First-principles data

polar Pca2₁ Hf0.5Zr0.5O2 containing Ba on 3.12% of cation sites together with compensating O-site vacancies on 1.56% of O sites, (111) film at 0% biaxial strain, one quasi-random Zr16Hf15BaO63 cell, lowest unconstrained path found for polarization reversal in 32 formula units | r2SCAN+rVV10 | volume per cation site at the transition state: 34.17 Å^3 | calculated band gap (at the transition state): 4.31 eV
amorphous Ga-Zn-O with Ga:Zn = 1:5, O atom (bonded to 4 Zn; 2.20 Å from the defect) at interstitial H (charge +1; as a hydroxyl; nearest metals Zn at 2.3 Å, Zn at 2.5 Å, Zn at 2.5 Å, Zn at 2.6 Å and Zn at 2.7 Å) | HSE06 on r2SCAN geometries (remark: such values missed their lab check; a learned potential made the glass) | ¹⁷O quadrupole coupling C_Q (eQV_zz/h): -1.70 MHz
rock-salt MgO with 1 B for Mg and 1 N for O in 16 formula units, lowest arrangement found, stress-free, space group Cm | DD-PBE0 on r2SCAN+rVV10 geometries (remark: not checked against measurements) | calculated band gap: 7.09 eV
a-InGaZnO (In:Ga:Zn = 2:3:1), O atom (bonded to 2 In and 1 Ga; 3.11 Å from the defect) at an O vacancy holding one H (charge -1; as H on metal; the missing O was bonded to 1 In and 2 Ga; nearest metals In at 1.8 Å, Ga at 1.8 Å, Ga at 2.4 Å, Zn at 2.8 Å and In at 2.9 Å) | r²SCAN (remark: such values missed their lab check; a learned potential made the glass; metals trap two of the electrons, and in HSE06 such forms are almost never as stable as charge +1) | ¹⁷O quadrupole coupling C_Q (eQV_zz/h): 5.06 MHz | EFG tensor asymmetry: 0.14
missing O atom with N added, near the boundary of amorphous HfO2 on amorphous InGaZn4O7, 1.0 Å into the amorphous HfO2 from interface 1 | HSE (remark: one site in one model; includes a wider rearrangement of the stack; this method missed its lab check) | Fermi level above the amorphous InGaZn4O7 VBM at which charge states +5 and +2 have equal formation energy: 1.71 eV
a-SiO2 (4.1 OH/nm²), gain peak (mostly the bend of OH bonded to Si) in the infrared difference spectrum (after less before, reacting groups only, field normal to the surface, 20 cm-1 line width) of the step (O)2Hf(NEtMe)2* + H2O → (O)2Hf(NEtMe)(OH)* + HNEtMe (earlier: Hf(NEtMe)4 binds at O-H and loses NEtMe as HNEtMe, then the grafted group loses NEtMe as HNEtMe to another O-H), 1.5 nm² cell | r2SCAN+rVV10 (remark: such values missed their lab check in r2SCAN+rVV10; one small patch, and a learned potential made the glass; the product may have lower forms) | harmonic frequency ω: 1143 1/cm
otherwise clean Ge(001)-2×1, reaction CH2* → CH* + H* (decomposition of an adsorbed fragment; the group's H moves to a surface Ge atom that is bonded to its site) bridging neighbouring atoms of two dimers in one row (Ge and Ge), 2.56 nm² cell | r2SCAN+rVV10 (remark: not checked against measurements; other bonds change too; the surface rearranged as it relaxed) | energy change of the reaction: 0.67 eV
β-Ga2O3, substitutional Be on the Ga site next to substitutional S on the O site (Be_Ga–S_O), charge +3, on the O site with 4 Ga at 1.87 to 2.07 Å and the Ga site with 6 O at 1.94 to 2.07 Å, atom: S with 2 O at 1.58 to 1.59 Å, 1 Be at 2.12 Å and 1 Ga at 2.48 Å, part of the defect | HSE06 ΔSCF on r2SCAN geometries (remark: such values missed their lab check, which had only other elements) | S 2p binding energy minus that of sulfur substituting for oxygen in charge state 0: 5.83 eV